Simulation summary

crystal & case & theory & remark & shortest I–Cu distance between the molecule and the surface (I in the molecule, Cu in the surface) [Å] & shortest Hf–Cu distance between the molecule and the surface (Hf in the molecule, Cu in the surface) [Å] & shortest Hf–O distance between the molecule and an inhibitor (Hf in the molecule, O in the inhibitor) [Å] & z(Hf, precursor) − z(top heavy atom, undisturbed layer) [Å] & net Bader charge of the adsorbed molecule [e] \\
\hline
Cu(111) (clean surface) & HfI4 adsorbed on a full inhibitor layer of acetylacetone (enol) (bound by Hacac → C5H7O2* + ½ H2; 2.7 per nm²), less one molecule per cell,, in-plane cell area 1.48 nm² & r2SCAN+rVV10 & the inhibitors move aside, over an unknown barrier & 2.71 & 2.66 & 1.96 & -1.2 & 0.18 \\